Calculated properties

According to LDA, the (110) facet of Ag<sub>2</sub>CdSiSe<sub>2</sub>Te<sub>2</sub> (space group Fmm2) (d<sub>slab</sub> = 15.1 Å) (remark: doubtful: it includes the strain energy of another functional's geometry) has a surface energy of 0.45 J/m2.
According to PET-OMat-S (machine-learned potential), the (101) facet of CoCuSn<sub>4</sub> (space group P4/mmm) (d<sub>slab</sub> = 14.4 Å) has a surface energy of 0.46 J/m2.
At the r2SCAN level, the (101) facet of V<sub>4</sub>Fe<sub>5</sub>Ga (space group P4/mmm) (d<sub>slab</sub> = 8.4 Å) (remark: doubtful) shows a surface energy of 2.43 J/m2.
At the HSE06 level, the (311) facet of CaTl<sub>3</sub> (space group Pm-3m) (d<sub>slab</sub> = 8.6 Å) (remark: doubtful: it includes the strain energy of another functional's geometry) shows a surface energy of 0.48 J/m2.
According to PBEsol, the (100) facet of Cs<sub>2</sub>SnBr<sub>4</sub>I<sub>2</sub> (space group I4/mmm) (d<sub>slab</sub> = 4.0 Å) has a surface energy of 0.10 J/m2.
At the HSE06 level, the (010) facet of MgIrP (space group P2<sub>1</sub>/c) (d<sub>slab</sub> = 7.7 Å) (remark: doubtful: it includes the strain energy of another functional's geometry) shows a surface energy of 1.52 J/m2.
According to HSE06, the (001) facet of ScIrAl<sub>2</sub> (space group Cmcm) (d<sub>slab</sub> = 14.0 Å) (remark: doubtful: it includes the strain energy of another functional's geometry) has a surface energy of 1.72 J/m2.
At the PET-OMat-S (machine-learned potential) level, the (010) facet of ZnSnPSb (space group Cc) (d<sub>slab</sub> = 4.2 Å) shows a surface energy of 0.42 J/m2.